Computed values

We ran N12 on BaSrN₆Cl₂ (space group Pm) and found that its ΔEf is -0.8 eV per atom. When LaMnFeSi2 (space group I-4m2) is calculated with GGA-PBEsol, the mean atomic volume is 16 Å³ per atom.